Computed values

[MACE-MPA-0 (machine-learned potential)] tetragonal CsCu2P (I41/amd, tetragonal): formation energy = -0.2 eV/atom